DFT results

compound; case; theory; remark; result
otherwise hydrogen-covered germanium (001)-(2×1) surface; reaction InCl3(g) → InCl2* + Cl* (dissociative adsorption) at the two atoms of one dimer (bare Ge and bare Ge), 2.56 nm² simulation cell; RPBE//r2SCAN+rVV10; not checked against measurements; reaction energy (from the separated reactants to the product) -1.37 eV
clean InN(0001)-2×2 with In adatoms; "reaction Zn(C2H5)2(g) → ZnC2H5* + C2H5* (dissociative adsorption; ZnC2H5 goes to the In rest atom and C2H5 to the In adatom) at an adatom and the nearest rest atom (bare In and bare In), 1.30 nm² cell"; HSE06-D3(BJ)//r2SCAN+rVV10; not checked against measurements; reaction energy (from the separated reactants to the product) -1.87 eV
Al(C₂H₅)I* → AlI* + C₂H₅* on D0₂₃ ZrAl₃(110) (Al-terminated); -; RPBE//rev-vdW-DF2; this method puts whole depositions too far uphill; reaction energy (each species adsorbed separately) 0.33 eV
elementary step Al(CH₃)F* + * → AlF* + CH₃* on Pt(111); -; RPBE//rev-vdW-DF2; "this method puts whole depositions too far uphill; a bond is so stretched that an adsorbate may be little more than its pieces"; reaction energy (each species adsorbed separately) -0.40 eV
reaction cyclo[C(CH₂CH₃)CH₂CH₂CHCH]* → EtCpH* + H* on Rh(100); EtCpH: 1-ethylcyclopentadiene; r2SCAN+rVV10//rev-vdW-DF2; not checked against measurements; reaction energy (each species adsorbed separately) -0.53 eV
the reaction Ru(CO)5* + O* → Ru(CO)4* + CO2* on Ru(0001); -; r2SCAN+rVV10//rev-vdW-DF2; "this method puts whole depositions too far uphill; a ligand is bound by another atom than usual"; reaction energy (each species adsorbed separately) 1.27 eV
fluorinated monoclinic ZrO₂(1̄11) surface at a F coverage of 18.0 nm⁻²; "ligand transfer F* + AlCl(CH3)2 → CH3* + AlFCl(CH3), which hands CH3 to a top Zr atom (originally bonded to 5 F and 3 O; already with 2 CH3 in place of as many F), in-plane supercell area: 1.33 nm2"; ωB97M-V//r2SCAN+rVV10; "not checked against measurements; a surface atom is also pulled from its site; the starting surface has a lower form; the surface is metastable, as it has a lower form"; "reaction energy (from the separated reactants to the separated products) 1.37 eV; reaction energy (from the separated reactants to the adsorbed products, before desorption) -0.96 eV; desorption energy of the gaseous product 2.33 eV"
reaction Ti(N(CH3)2)2(Cp)* → Ti(N(CH3)2)2* + (Cp)* on Si/Ti-terminated C54-TiSi2(131) (axes a < b < c); -; RPBE//rev-vdW-DF2; this method puts whole depositions too far uphill; reaction energy (each species adsorbed separately) -0.89 eV